Task: estimate the r²SCAN result for the (10$\bar{1}$) surface of Magnéli phase V$_{5}$O$_{9}$ (terminated by O over O, O and 2 V).
Answer: tensile surface stress averaged over directions 0.1 N/m

Task: estimate the r²SCAN result for the (116) surface of r-TiAl$_{2}$ (terminated by TiAl$_{2}$ over TiAl$_{2}$).
Answer: tensile surface stress averaged over directions 2.1 N/m

Task: estimate the r²SCAN result for the (110) surface of tetragonal TiSnO$_{3}$ (terminated by a half layer of O over TiSnO).
Answer: tensile surface stress averaged over directions -1.8 N/m

Task: estimate the r²SCAN result for the (110) surface of monoclinic CrV$_{2}$S$_{4}$ in C2/m, no. 12 (terminated by S over V).
Answer: tensile surface stress averaged over directions 0.9 N/m